Calculated properties

| Compound | Case | Theory | Remark | Bader charge of the hydrogen atom [e] |
|---|---|---|---|---|
| interstitial H in amorphous In-Sn oxide (In:Sn = 9:1) | charge 0, with H bonded to In at 2.15 Å, In at 2.19 Å, and 2.26 Å from the nearest O | DFT-r2SCAN | a learned potential made the glass | -0.08 |